Calculated properties

formula & space group & method & result \\
\hline
ZrCu2Al4 & P21/m & r2SCAN & elastic constant C44 88.0 GPa; elastic constant C55 57.4 GPa; elastic constant C66 90.5 GPa; elastic constant C15 -20.1 GPa; elastic constant C25 -0.3 GPa; elastic constant C35 -4.6 GPa \\
Y2Pd2Cu3 & C2/m & r2SCAN & modulus of rigidity 34.7 GPa; modulus of elasticity 94.1 GPa; Poisson's ratio (μ) 0.36; mass density 7.88 g/cm3; bulk modulus of elasticity 108 GPa; universal elastic anisotropy index 0.65 \\
rhombohedral AgGa₈Zn₆ & R-3 & r2SCAN & DOS at EF 0.33 per eV per atom \\
CrFeRh2 & I-4m2 & r2SCAN & wavelength of the reflectance dip 520 nm; reflectivity at the bottom of the spectral dip 59 % \\
orthorhombic B₃Fe₈Ge₂ & Pmmn & r2SCAN & main component Vzz of the EFG tensor at Ge 8.93 ×10²¹ V/m²; Ge quadrupolar asymmetry parameter ηQ 0.54; unsigned quadrupole coupling constant (QCC) of Ge 42.3 MHz; Ge NQR frequency ν_NQR (highest line) 6.88 MHz \\
trigonal Al₃Mo₂Zn₉ & P-3m1 & r2SCAN & real dielectric function ε1(633 nm) 11; optical dielectric constant (imaginary part, 633 nm) 12 \\
triclinic AsCaSe₃ & P1 & r²SCAN+rVV10 & me* at 10° from b 0.28 m₀; me* (19° from [001]) 0.74 m₀; CB effective mass me* at 19° from the a* direction 6.3 m₀ \\
BaCu2GeS4 & I222 & r2SCAN & electron effective mass me* along the c direction 0.37 m₀; electron effective mass along a 0.44 m₀; effective electron mass in the b direction 0.65 m₀ \\
BaRh2 & Fd-3m & r2SCAN & CIELAB lightness L* 80; CIELAB red-green coordinate a* -2; CIELAB b* 14; C* 15 \\
hexagonal Fe₃Ta₄ & P6/mmm & r2SCAN & interband contribution to ε2 at 3 eV 18; interband contribution to ε2 at 5 eV 9.2 \\
tetragonal CaNb₂Rh₃ & P4/mmm & r2SCAN & CIELAB lightness L* 75; CIELAB red-green coordinate a* 5; CIELAB b* -3; C* 6 \\
rhombohedral CaF₆MnNa₂ & R3 & r²SCAN+U & volume 13.8 Å3/atom \\